non-crystalline Ti0.67Hf0.23Si0.1O2 was studied in r2SCAN (remark: a learned potential made the glass), where its dielectric constant κ (static) equals 24.741.
Within r2SCAN, non-crystalline Al0.52Mg0.24Zr0.24O1.5 (remark: a learned potential made the glass) is found to have a dielectric constant κ (static) of 13.805.
Within r2SCAN, amorphous Si81Sr19 oxynitride with 57% N (remark: a learned potential made the glass) is found to have a dielectric constant κ (static) of 8.553.
non-crystalline Sb48Se52 was studied in r2SCAN (remark: a learned potential made the glass), where its dielectric constant κ (static) equals 28.279.
non-crystalline Sn0.67Zn0.17In0.16O1.75 was studied in r2SCAN (remark: a learned potential made the glass), where its dielectric constant κ (static) equals 14.308.
Within r2SCAN, amorphous Ge33As23Se44 (remark: a learned potential made the glass) is found to have a dielectric constant κ (static) of 13.660.
Within r2SCAN, non-crystalline Si0.58Al0.36B0.06O1.79 (remark: a learned potential made the glass) is found to have a dielectric constant κ (static) of 4.700.
Within r2SCAN, non-crystalline As15Ge12Se63Te10 (remark: a learned potential made the glass) is found to have a dielectric constant κ (static) of 10.443.
Within r2SCAN, amorphous Sb45Se55 (remark: a learned potential made the glass) is found to have a dielectric constant κ (static) of 25.497.
Within r2SCAN, non-crystalline Sn0.4Zn0.29Al0.18Ga0.13O1.555 (remark: a learned potential made the glass) is found to have a dielectric constant κ (static) of 13.397.
Within r2SCAN, non-crystalline Zr0.44Hf0.25Ti0.25Ta0.06O2.03 (remark: a learned potential made the glass) is found to have a dielectric constant κ (static) of 22.284.
non-crystalline Al0.6La0.25Hf0.15O1.575 was studied in r2SCAN (remark: a learned potential made the glass), where its dielectric constant κ (static) equals 14.917.